{"compound": "ZnInGaO4", "space_group": "#160", "system": "gallium-site magnesium (MgGa), single-mode RTA at T = 300 K, ordered approximant, net defect charge -1 e, 1×10²⁶ defects/m³, e-ph scattering omitted", "method": "PBEsol (partly with r2SCAN force constants) + T-matrix and Boltzmann transport", "remark": "the same calculation in r2SCAN missed its lab check on dopants that give free carriers; the defect's scattering is probably a little low; the real, disordered material conducts heat much less well", "phonon mean free path at 50% cumulative thermal conductivity [nm]": 160}